First-principles data

orthorhombic TaNb2WSe8 (Pmm2), neutral W_Ta center, supercell size: 48 atoms, reference: pure elements / r2SCAN+SOC (remark: doubtful: it includes the strain energy of another functional's geometry) / E_form 0.84 eV
Cs3KS2 (P-4m2), Ba substituting for Cs (site 2 of 3), 1 in 12 / r2SCAN (remark: doubtful) / total spin moment ms of the cell 0.078 μ_B / maximum local spin moment 0.003 μ_B
ordered Hf0.5Zr0.5TaSe4, free-standing 2D crystal / HSE06 / electronic DOS in a window of about ±0.4 eV centered on the Fermi energy 0.325 states/eV per atom
orthorhombic BaMnN3 (Cmcm) / HSE06 (remark: doubtful: it includes the strain energy of another functional's geometry) / formation energy -0.09 eV per atom
Ta3W5 (R32) / PET-OMAD-S (machine-learned potential) / formation energy 0.02 eV per atom
orthorhombic Ti2PtSiGe (Pmc2_1) / PET-MAD-S 1.6 (machine-learned potential) / transverse wave speed cT in a polycrystalline solid 3.056 km s⁻¹ / Debye temperature from elastic constants 407.7 K
monoclinic ordered MgSe0.6S0.2Te0.2 (Cm) / HSE06 / E_mix (ref. Mg5Se4Te and Mg5S4Te, both I4/m) 3.458 meV/atom
triclinic Hf3Zr4CN6 (P1), neutral Vac_Hf center (site 1 of 3), cell size N_atoms = 28 / TPSS / electronic DOS in a window of about ±0.4 eV centered on the Fermi energy 0.250 states/eV per atom
orthorhombic W2Ru5Co (Amm2) / r2SCAN / unit-cell edge length a 4.292 Å / b-axis lattice constant 5.423 Å / cell parameter along the c axis 9.373 Å
Ru3PtGeSi3 (P4mm), (110) surface, 8.5 Å film / r2SCAN / work function φ 4.83 eV
tetragonal YAgSe2 (P-42_1m) / PBEsol / calculated min. direct gap 0.933 eV
monoclinic SnMoS3Se (C2/m) / HISS / calculated VBM–CBM gap 0.00 eV
tetragonal NbGa (I4_1/amd), (101) surface, thickness t = 10.7 Å / r2SCAN+SOC / electronic DOS in a window of about ±0.2 eV centered on the Fermi energy 0.495 states/eV per atom
tetragonal Mn2Fe3Pd3Ni2 (P4mm), (110) surface, thickness t = 5.7 Å / HSEsol (remark: not the ground state) / net magnetization 2.11 μB per atom
BaIrGe (P4/nmm) / MACE-MPA-0 (machine-learned potential) / lowest optical-branch frequency at the BZ center (negative for an imaginary mode) 54.64 cm-1
HfRh2Zn (Fm-3m) / HSE06 / electronic DOS in a window of about ±0.4 eV centered on the Fermi energy 0.166 states/eV per atom
tetragonal MoIr3Al2 (P4/mmm) / r2SCAN+SOC / formation energy -0.76 eV per atom
trigonal ordered InP0.25As0.25Sb0.5 (P3m1), Bi_As center, 1 of 4 replaced / r2SCAN / unit-cell edge length a 4.462 Å / cell parameter along the c axis 14.69 Å / mean dopant-site bond length (CN = 4) 2.859 Å / relative change in mean atomic volume 1.892 %
rhombohedral Sc2Rh3Sn2 (R3m), Bi_Sn center (11-fold site), 1 of 8 replaced / r2SCAN+SOC / ΔE_sub 0.44 eV
tetragonal MnPd9Au2 (P4/mmm), Pt_Au center, 1 of 8 replaced / PBEsol / electronic DOS in a window of about ±0.4 eV centered on the Fermi energy 1.204 states/eV per atom / spin polarization ratio near the Fermi energy 6.35 % / total spin moment ms of the cell 20.8 μ_B / maximum local spin moment 3.931 μ_B
monoclinic HfTi3VN5 (Cm) / r2SCAN / unit-cell edge length a 10.01 Å / b-axis lattice constant 3.034 Å / cell parameter along the c axis 7.430 Å
monoclinic Rh4Co (C2/m) / SevenNet-l3i5 (machine-learned potential) (remark: without LO-TO splitting) / highest phonon wavenumber at q = 0 (without LO–TO splitting) 233 cm-1
AgCu2I4 (P-42m) / PBEsol / electronic DOS in a window of about ±0.4 eV centered on the Fermi energy 0.709 states/eV per atom
tetragonal Cu5Zn2Al (I4/mmm), (100) surface, thickness t = 5.6 Å / LDA (remark: doubtful: it includes the strain energy of another functional's geometry) / surface formation energy 2.16 J/m²
rhombohedral Ta2NbCo9 (R-3m), (0001) surface, thickness t = 12.3 Å / r2SCAN / net magnetization 0.54 μB per atom
Sc2RuSn (P4/mmm), (110) surface, 9.1 Å film / r2SCAN / mean nearest-neighbour (NN) spacing 2.798 Å / distance between the top and bottom atomic planes of the slab 7.260 Å / minimum atomic pair distance r_min 2.584 Å
triclinic Cr2Ni13 (P-1) / HSE06 / electronic DOS in a window of about ±0.4 eV centered on the Fermi energy 0.822 states/eV per atom
Ir4Al, (100)-oriented film, thickness ≈ 9 Å, indexed as {310} in the underlying cubic cell / HSE06 / calculated VBM–CBM gap 0.00 eV
Mg4Y3Cu2, (001)-oriented film, with a thickness of about 8 Å, orientation given in the ordered crystal's own axes / r2SCAN / calculated VBM–CBM gap 0.00 eV
tetragonal RbNbAsO5Cl (P4/nmm), (100) surface, thickness t = 13.4 Å / PBEsol / surface formation energy 0.40 J/m²
tetragonal Pt5Cu (P4/mmm), (110) surface, thickness t = 3.9 Å / vdW-DF3-opt2 / work function φ 5.90 eV
TaWMo2S8 (Pm), neutral W-on-Mo antisite (site 2 of 2), 24-atom cell / rVV10 / electronic DOS in a window of about ±0.4 eV centered on the Fermi energy 0.257 states/eV per atom